{"compound": "intermetallic NaRhSn", "space_group": "Pnma, orthorhombic", "system": "(101) slab", "method": "r2SCAN", "remark": "on (101), C next to Rh, O to Na, Rh and Sn", "r2SCAN energy of CO2 fragments coadsorbed on neighboring sites [eV]": -1.50}